Relaxed structures from a DFT study of Sc on Al's site next to interstitial N in AlN (P63mc)

They can include metastable forms, forms that only their symmetry keeps from distorting, and reference structures, such as a clean host or a free molecule. Many lattices were held, and may come from another functional. Learned potentials proposed many of the starting structures, and made any amorphous part.

A supercell with the defect (79 Al, 81 N and 1 Sc atoms, net moment 1 μB), relaxed in HSE06:
161
Lattice="-12.4285 0 0 6.2142 -5.3817 9.9579 -1.5536 13.4542 0" pbc="T T T"
Al -9.321 1.79 0.008
Al -10.868 4.471 0.005
Al -7.771 4.485 0.008
Al -4.661 4.488 0.004
Al -1.561 4.47 0
Al -9.323 7.172 0.004
Al -6.214 7.173 0.006
Al -3.107 7.171 -0.001
Al -7.76 9.859 0.006
Al -4.666 9.859 0.003
Al -9.317 12.566 0.009
Al -3.111 12.569 0.002
N -0.001 6.955 1.807
N -10.687 9.976 1.816
N -1.736 9.974 1.808
N -10.877 -0.905 1.903
N -7.74 -0.862 1.901
N -4.664 -0.888 1.896
N -1.581 -0.855 1.892
N -9.313 1.778 1.904
N -6.206 1.809 1.898
N -3.126 1.797 1.893
N -0.002 1.784 1.897
N -10.852 4.434 1.897
N -1.573 4.437 1.899
N -7.765 4.482 1.907
N -4.661 4.493 1.903
N -9.325 7.172 1.909
N -6.212 7.17 1.907
N -3.098 7.178 1.909
N -7.734 9.866 1.898
N -4.693 9.871 1.899
Sc 0.026 8.982 2.272
Al -10.875 0.893 2.487
Al -7.749 0.911 2.493
Al -4.667 0.899 2.49
Al -1.569 0.918 2.485
Al -9.306 3.565 2.494
Al -6.209 3.596 2.493
Al -3.125 3.577 2.49
Al 0.004 3.575 2.482
Al -10.868 6.224 2.495
Al -1.555 6.226 2.476
Al -7.767 6.274 2.495
Al -4.655 6.282 2.495
Al -9.278 8.977 2.49
Al -6.213 8.966 2.492
Al -3.143 8.991 2.478
Al -10.842 11.699 2.489
Al -7.761 11.661 2.482
Al -4.665 11.67 2.48
Al -1.593 11.694 2.494
N 0.483 8.468 4.239
N -0.172 9.64 4.244
N -6.203 -1.793 4.386
N -3.117 -1.783 4.389
N -9.28 -1.737 4.392
N -0.078 -1.659 4.396
N -7.741 0.908 4.395
N -4.667 0.904 4.394
N -1.58 0.945 4.384
N 1.557 0.902 4.387
N -9.282 3.545 4.395
N -6.202 3.597 4.396
N -3.124 3.595 4.393
N 0.003 3.573 4.389
N 1.632 6.139 4.394
N -7.752 6.273 4.396
N -4.643 6.289 4.398
N -1.543 6.252 4.391
N -9.261 8.977 4.393
N -6.203 8.967 4.39
N -3.114 8.99 4.393
Al -7.734 -0.874 4.981
Al -4.665 -0.891 4.976
Al 1.547 -0.89 4.973
Al -1.608 -0.821 4.989
Al -9.307 1.767 4.976
Al -6.206 1.811 4.992
Al -3.125 1.811 4.979
Al -0.004 1.785 4.977
Al 1.594 4.396 4.985
Al -7.757 4.479 4.988
Al -4.662 4.498 4.99
Al -1.561 4.452 4.975
Al -9.318 7.163 4.969
Al -6.205 7.178 4.974
Al -3.083 7.187 4.979
Al -10.762 9.937 4.994
Al -7.733 9.873 4.985
Al -4.68 9.876 4.98
Al 0.076 6.904 5.059
Al -1.737 10.063 5.057
N -6.211 -3.587 6.884
N -3.11 -3.585 6.88
N -0.025 -3.571 6.909
N 3.102 -3.591 6.864
N -7.762 -0.905 6.878
N -4.663 -0.901 6.874
N -1.569 -0.885 6.89
N 1.549 -0.901 6.877
N -6.213 1.801 6.901
N -3.109 1.794 6.873
N -0.003 1.785 6.879
N 3.106 1.778 6.871
N -7.762 4.479 6.897
N -4.663 4.487 6.899
N -1.55 4.477 6.873
N 1.556 4.463 6.882
N 0.001 7.14 6.91
N -9.328 7.174 6.871
N -6.211 7.183 6.869
N -3.096 7.181 6.877
Al -6.212 -1.795 7.474
Al -3.112 -1.792 7.476
Al -0.008 -1.769 7.491
Al 3.103 -1.791 7.465
Al -7.774 0.887 7.46
Al -4.652 0.89 7.46
Al -1.559 0.905 7.48
Al 1.552 0.893 7.469
Al -6.211 3.59 7.507
Al -3.101 3.581 7.46
Al 0.001 3.577 7.471
Al 3.106 3.568 7.461
Al -7.766 6.29 7.451
Al -4.659 6.294 7.456
Al -1.565 6.263 7.488
Al 1.573 6.256 7.488
Al -6.215 8.971 7.474
Al -3.121 8.967 7.488
Al -0.008 8.963 7.453
Al 3.108 8.965 7.464
N -4.638 0.877 9.345
N 4.638 0.876 9.345
N -3.085 3.576 9.346
N 3.087 3.572 9.344
N -7.772 6.307 9.338
N -4.656 6.308 9.343
N -4.66 -4.482 9.371
N -1.553 -4.481 9.375
N 1.548 -4.488 9.353
N 4.653 -4.477 9.359
N -6.215 -1.795 9.371
N -3.102 -1.802 9.371
N -0.001 -1.786 9.38
N 3.098 -1.799 9.361
N -1.553 0.897 9.378
N 1.551 0.895 9.371
N 0 3.581 9.366
N -1.558 6.273 9.378
N 1.557 6.272 9.377
N -6.211 3.588 9.451
Al -6.214 1.721 9.917
Al -4.599 4.521 9.914
Al 4.602 4.52 9.916
Al -6.218 -3.59 9.956
Al 0.001 -3.583 9.957
Al 3.097 -3.589 9.953
Al -6.216 7.176 9.956
Al -0.001 7.174 9.955
